First-principles data

formula; theory; remark; transition-state energy relative to the adsorbed reactant [eV]; transition-state energy relative to the gas-phase reactant [eV]
the reaction cyclo[C(CH2CH3)CH2CH2CHCHCH]* → cyclo[C(CH2CH3)CH2CHCHCHCH]* + H* on Ru(0001); optB88-vdW//rev-vdW-DF2; the same calculation in rev-vdW-DF2 missed its lab check; 0.08; -2.26